Hf2Ta2CN3 [P-3m1], (11-20) surface, 6.1 Å film / r2SCAN / density of states within about 0.2 eV of the Fermi energy 0.343 states/eV per atom
FeNbP(010) surface [No. 62], 5.3 Å film / PET-OMat-S (machine-learned potential) / surface energy γ 2.54 J/m²